Computed values

Nb₂Au₁₂ZnNi (I4/mmm) by LDA (remark: doubtful: it includes the strain energy of another functional's geometry) => energy relative to the composition-weighted average of NbAu₆Ni and NbAu₆Zn in their P4/mmm forms -0.928 meV atom⁻¹